{"formula": "Ni2CoAl4", "sg": "P4/mmm", "xc": "MACE-MPA-0 (machine-learned potential)", "formation energy from the elements [eV atom⁻¹]": -0.56}
{"formula": "MgHf2Ni4Al", "sg": "P-3m1", "xc": "mBEEF", "remark": "doubtful: it includes the strain energy of another functional's geometry", "formation energy from the elements [eV atom⁻¹]": -0.53}
{"formula": "Cd2SnS3", "sg": "P-3m1", "xc": "r2SCAN meta-GGA", "formation energy from the elements [eV atom⁻¹]": -0.60}
{"formula": "Na2PdCl6 (sodium hexachloropalladate)", "sg": "R-3", "xc": "rev-vdW-DF2", "formation energy from the elements [eV atom⁻¹]": -1.19}